Calculated properties

formula & case & method & remark & electronic energy change on sublimation (no vibrational terms) [kJ mol⁻¹] & enthalpy of sublimation at 298 K [kJ mol⁻¹] \\
\hline
BeCl2 sublimation & chain structure, space group Ibam, 2 formula units per primitive cell & r2SCAN+rVV10//rev-vdW-DF2 & the same calculation in rev-vdW-DF2 missed its lab check on differences between like compounds & 135.3 & 132.2 \\